r²SCAN predicts that ordered In$_{0.8}$Al$_{0.2}$N [P2$_{1}$, monoclinic] has a ρ of 6.43 g cm⁻³, an energy above the convex hull of competing phases of 14 meV atom⁻¹ and a cohesive energy of 4.11 eV per atom.
r²SCAN predicts that Ag2GaAlO4 [P-3m1] has a ρ of 6.80 g cm⁻³, an energy above the convex hull of competing phases of 8 meV atom⁻¹ and a cohesive energy of 4.74 eV per atom.
r²SCAN gives In$_{4}$NiC$_{2}$ [P$\bar{3}$, trigonal] (no spin) a ρ of 6.73 g cm⁻³, a cohesive energy of 4.26 eV per atom and a total density of states (TDOS) at E$_{F}$ of 0.294 per eV per atom.
r²SCAN gives Ti$_{2}$ZrC [P$\bar{3}$m1, trigonal] a ρ of 5.26 g cm⁻³, a cohesive energy of 6.18 eV per atom and a total density of states (TDOS) at E$_{F}$ of 0.695 per eV per atom.
r2SCAN+rVV10 predicts that Pd$_{2}$Te [Ama2, orthorhombic] has a ρ of 9.63 g cm⁻³, a cohesive energy of 4.10 eV per atom and a total density of states (TDOS) at E$_{F}$ of 0.429 per eV per atom.
r²SCAN gives Rh$_{2}$Co$_{3}$Fe$_{3}$ [Amm2, orthorhombic] a ρ of 9.25 g cm⁻³, an energy above the convex hull of competing phases of 60 meV atom⁻¹, a cohesive energy of 5.00 eV per atom and a total density of states (TDOS) at E$_{F}$ of 0.57 per eV per atom.
r²SCAN gives Zr$_{2}$N [P$\bar{1}$, triclinic] (no spin) a ρ of 6.73 g cm⁻³, a cohesive energy of 6.72 eV per atom and a total density of states (TDOS) at E$_{F}$ of 0.537 per eV per atom.
r2SCAN+U predicts that In2MoO5 [Cc] has a ρ of 6.71 g cm⁻³ and an energy above the convex hull of competing phases of 69 meV atom⁻¹.
r²SCAN gives CuIn3As2Se2 [P-4m2] a ρ of 5.60 g cm⁻³, an energy above the convex hull of competing phases of 9 meV atom⁻¹ and a total density of states (TDOS) at E$_{F}$ of 0.50 per eV per atom.
r²SCAN predicts that Ta$_{2}$Mg$_{2}$O$_{5}$ [P$\bar{1}$, triclinic] has a ρ of 8.09 g cm⁻³, an energy above the convex hull of competing phases of 65 meV atom⁻¹, a cohesive energy of 6.49 eV per atom and a total density of states (TDOS) at E$_{F}$ of 0.08 per eV per atom.
r²SCAN predicts that SrTeF$_{6}$ [P2$_{1}$/c, monoclinic] has a ρ of 4.77 g cm⁻³, an energy above the convex hull of competing phases of 1 meV atom⁻¹ and a cohesive energy of 4.17 eV per atom.
r²SCAN predicts that V3Mn2Fe [Pm] has a ρ of 6.95 g cm⁻³, an energy above the convex hull of competing phases of 182 meV atom⁻¹, a cohesive energy of 4.19 eV per atom and a total density of states (TDOS) at E$_{F}$ of 0.87 per eV per atom.
r²SCAN predicts that Pd$_{3}$NiSe [P2$_{1}$, monoclinic] has a ρ of 10.22 g cm⁻³, an energy above the convex hull of competing phases of 87 meV atom⁻¹, a cohesive energy of 3.98 eV per atom and a total density of states (TDOS) at E$_{F}$ of 0.55 per eV per atom.
r²SCAN gives Ca$_{2}$OSe [P4/nmm, tetragonal] a ρ of 3.53 g cm⁻³, an energy above the convex hull of competing phases of 74 meV atom⁻¹ and a cohesive energy of 5.08 eV per atom.
r²SCAN predicts that NbTaSi$_{2}$N$_{6}$ [C2/c, monoclinic] has a ρ of 5.94 g cm⁻³ and a cohesive energy of 6.38 eV per atom.
r²SCAN gives Eu3Cu2Se4 [R-3m] a ρ of 6.87 g cm⁻³, an energy above the convex hull of competing phases of 72 meV atom⁻¹, a cohesive energy of 4.28 eV per atom and a total density of states (TDOS) at E$_{F}$ of 0.17 per eV per atom.
r2SCAN+rVV10 gives WSnSe$_{5}$ [P1, triclinic] a ρ of 6.63 g cm⁻³ and an energy above the convex hull of competing phases of 28 meV atom⁻¹.
r²SCAN gives SnZrGe [P2$_{1}$/m, monoclinic] a ρ of 6.50 g cm⁻³, an energy above the convex hull of competing phases of 104 meV atom⁻¹, a cohesive energy of 4.76 eV per atom and a total density of states (TDOS) at E$_{F}$ of 0.23 per eV per atom.
r²SCAN predicts that FrRbRaSrBi2 [Pmc21] has a ρ of 5.83 g cm⁻³ and an energy above the convex hull of competing phases of 12 meV atom⁻¹.
r²SCAN gives TiSrC [P6$_{3}$/mmc, hexagonal] a ρ of 4.19 g cm⁻³, an energy above the convex hull of competing phases of 716 meV atom⁻¹, a cohesive energy of 4.64 eV per atom and a total density of states (TDOS) at E$_{F}$ of 0.09 per eV per atom.
r²SCAN predicts that Hf$_{5}$Y$_{3}$Si$_{5}$ [P4/mbm, tetragonal] has a ρ of 8.10 g cm⁻³, a cohesive energy of 5.97 eV per atom and a total density of states (TDOS) at E$_{F}$ of 0.551 per eV per atom.
r2SCAN+rVV10 gives VMnCuSe$_{4}$ [P4$_{1}$22, tetragonal] a ρ of 5.80 g cm⁻³, an energy above the convex hull of competing phases of 9 meV atom⁻¹, a cohesive energy of 4.06 eV per atom and a total density of states (TDOS) at E$_{F}$ of 0.35 per eV per atom.
rev-vdW-DF2 predicts that Sc2MnCo3 [P63/mmc] has a ρ of 6.69 g cm⁻³, an energy above the convex hull of competing phases of 0 meV atom⁻¹ and a total density of states (TDOS) at E$_{F}$ of 0.75 per eV per atom.
r²SCAN gives Cu$_{2}$Li$_{2}$O$_{3}$ [Ama2, orthorhombic] a ρ of 4.67 g cm⁻³, an energy above the convex hull of competing phases of 19 meV atom⁻¹, a cohesive energy of 4.09 eV per atom and a total density of states (TDOS) at E$_{F}$ of 0.23 per eV per atom.